{"formula": "La2Sc2Ga2O", "sg": "I4/mmm", "case": "temperature: 300, mass of: La, mass: 45.0", "xc": "Boltzmann equation in r²SCAN, with La's mass set to 45", "average frequency-normalised phonon broadening at 300 K from Boltzmann transport in r2SCAN with a modified mass for one element [%]": 0.80, "relative coherence contribution to the lattice thermal conductivity at 300 K (BTE, r2SCAN, one element's mass changed) [%]": 1.24, "Γ_4ph/Γ_total of heat-carrying phonons at 300 K (r2SCAN, BTE, mass of one element changed) [%]": 8.9, "Λ50 at 300 K (phonon BTE, r2SCAN, mass of one element changed) [nm]": 41.4}
{"formula": "Pt2InSe3", "sg": "P-3m1", "case": "temperature: 300, mass of: Se, mass: 195.0", "xc": "Boltzmann equation in r²SCAN, with Se's mass set to 195", "average frequency-normalised phonon broadening at 300 K from Boltzmann transport in r2SCAN with a modified mass for one element [%]": 1.51, "relative coherence contribution to the lattice thermal conductivity at 300 K (BTE, r2SCAN, one element's mass changed) [%]": 7.48, "Γ_4ph/Γ_total of heat-carrying phonons at 300 K (r2SCAN, BTE, mass of one element changed) [%]": 7.3, "Λ50 at 300 K (phonon BTE, r2SCAN, mass of one element changed) [nm]": 18.1}
{"formula": "Cu2HgGeTe2Se2", "sg": "C2", "case": "temperature: 300, mass of: Ge, mass: 28.1", "xc": "Boltzmann equation in r²SCAN+rVV10, with Ge's mass set to 28.1", "average frequency-normalised phonon broadening at 300 K from Boltzmann transport in r2SCAN with a modified mass for one element [%]": 3.03, "relative coherence contribution to the lattice thermal conductivity at 300 K (BTE, r2SCAN, one element's mass changed) [%]": 4.53, "Γ_4ph/Γ_total of heat-carrying phonons at 300 K (r2SCAN, BTE, mass of one element changed) [%]": 23.1, "Λ50 at 300 K (phonon BTE, r2SCAN, mass of one element changed) [nm]": 62.2}
{"formula": "Hg2ZnSe2S", "sg": "Cmc21", "case": "temperature: 300, mass of: Hg, mass: 112.4", "xc": "Boltzmann equation in r²SCAN+rVV10, with Hg's mass set to 112.4", "average frequency-normalised phonon broadening at 300 K from Boltzmann transport in r2SCAN with a modified mass for one element [%]": 8.40}
{"formula": "Mg4VO5", "sg": "C2/m", "case": "temperature: 300, mass of: V, mass: 24.3", "xc": "Boltzmann equation in r²SCAN, with V's mass set to 24.3", "average frequency-normalised phonon broadening at 300 K from Boltzmann transport in r2SCAN with a modified mass for one element [%]": 0.61, "relative coherence contribution to the lattice thermal conductivity at 300 K (BTE, r2SCAN, one element's mass changed) [%]": 2.11, "Γ_4ph/Γ_total of heat-carrying phonons at 300 K (r2SCAN, BTE, mass of one element changed) [%]": 8.7, "Λ50 at 300 K (phonon BTE, r2SCAN, mass of one element changed) [nm]": 38.3}
{"formula": "Gd7Pt2Te2", "sg": "Imm2", "case": "temperature: 300, mass of: Pt, mass: 12.0", "xc": "Boltzmann equation in r²SCAN, with Pt's mass set to 12", "average frequency-normalised phonon broadening at 300 K from Boltzmann transport in r2SCAN with a modified mass for one element [%]": 2.46, "relative coherence contribution to the lattice thermal conductivity at 300 K (BTE, r2SCAN, one element's mass changed) [%]": 7.90, "Γ_4ph/Γ_total of heat-carrying phonons at 300 K (r2SCAN, BTE, mass of one element changed) [%]": 10.8, "Λ50 at 300 K (phonon BTE, r2SCAN, mass of one element changed) [nm]": 21.4}
{"formula": "Sc2SiTe", "sg": "R-3m", "case": "temperature: 300, mass of: Te, mass: 45.0", "xc": "Boltzmann equation in r²SCAN, with Te's mass set to 45", "average frequency-normalised phonon broadening at 300 K from Boltzmann transport in r2SCAN with a modified mass for one element [%]": 0.60, "relative coherence contribution to the lattice thermal conductivity at 300 K (BTE, r2SCAN, one element's mass changed) [%]": 1.00, "Γ_4ph/Γ_total of heat-carrying phonons at 300 K (r2SCAN, BTE, mass of one element changed) [%]": 13.0, "Λ50 at 300 K (phonon BTE, r2SCAN, mass of one element changed) [nm]": 33.4}
{"formula": "ScTeS", "sg": "Cmcm", "case": "temperature: 300, mass of: S, mass: 127.6", "xc": "Boltzmann equation in r²SCAN+rVV10, with S's mass set to 127.6", "average frequency-normalised phonon broadening at 300 K from Boltzmann transport in r2SCAN with a modified mass for one element [%]": 1.40, "relative coherence contribution to the lattice thermal conductivity at 300 K (BTE, r2SCAN, one element's mass changed) [%]": 1.07, "Γ_4ph/Γ_total of heat-carrying phonons at 300 K (r2SCAN, BTE, mass of one element changed) [%]": 7.4, "Λ50 at 300 K (phonon BTE, r2SCAN, mass of one element changed) [nm]": 27.9}